DFT results

In7As2Sb5 (C2/m), neutral Sb vacancy (site 2 of 3), 42-atom cell, from the pure elements by HSE06 (remark: doubtful: it includes the strain energy of another functional's geometry) -> formation energy 0.07 eV
BaCaIrGa (R3m), neutral Ca-on-Ba antisite, 28-atom cell, from the pure elements by HSE06 (remark: doubtful: it includes the strain energy of another functional's geometry) -> formation energy -0.13 eV
Y4Ag (I4/m), neutral Ag interstitial, 25-atom cell, Ag-rich by HSE06 (remark: doubtful: it includes the strain energy of another functional's geometry) -> formation energy 0.88 eV
Nb2CP MAX phase, neutral Nb vacancy, 32-atom cell, from the pure elements by PET-OMat-S (machine-learned potential) -> formation energy 3.43 eV
HfZrNb2S8 (C2/m), neutral Nb-on-S antisite (site 4 of 4), 24-atom cell, from the pure elements by HSE06+D3(BJ) (remark: doubtful: it includes the strain energy of another functional's geometry) -> formation energy 2.90 eV
MgCdZn6Se8 (P-4m2), neutral Se vacancy (next to 1 Cd and 3 Zn), 32-atom cell, from the pure elements by PBEsol -> formation energy 3.02 eV
A15 Zr3Au, neutral Au vacancy, 32-atom cell, Zr-rich by r2SCAN -> formation energy 2.91 eV
Ca3YAl8 (P3m1), neutral B interstitial, 36-atom cell, from the pure elements by rSCAN (remark: doubtful: it includes the strain energy of another functional's geometry) -> formation energy 1.26 eV
CaBi (P4/mmm), neutral Bi interstitial, 32-atom cell, Bi-rich by PET-OMat-S (machine-learned potential) -> formation energy 1.86 eV
Nb3V8Al (P3m1), neutral Al-on-Nb antisite defect (next to 4 Nb and 12 V), 36-atom cell, from the pure elements by PET-OMat-S (machine-learned potential) -> formation energy 0.34 eV
Y6ScGaN8 (R-3m), neutral H interstitial defect, 48-atom cell, from the pure elements by r2SCAN -> formation energy 0.38 eV
MgY8S4 (C2/m), neutral C interstitial defect, 26-atom cell, from the pure elements by LDA (remark: doubtful: it includes the strain energy of another functional's geometry) -> formation energy -0.88 eV
Ti6GaSn2 (P31m), neutral C interstitial, 27-atom cell, from the pure elements by HSE06 (remark: doubtful: it includes the strain energy of another functional's geometry) -> formation energy -0.67 eV
Mo2Rh3Co3 (P-6m2), neutral Mo vacancy (site 2 of 2), 24-atom cell, from the pure elements by SOGGA (remark: doubtful: it includes the strain energy of another functional's geometry) -> formation energy 3.40 eV
Ba3Zr2O6 (I4/mmm), neutral Ba vacancy (8-fold site), 33-atom cell, from the pure elements by MACE-MPA-0 (machine-learned potential) -> formation energy 0.78 eV
Sn3Si4 (C2/m), neutral Sn vacancy (site 3 of 3), 42-atom cell, Sn-rich by PBEsol -> formation energy 3.17 eV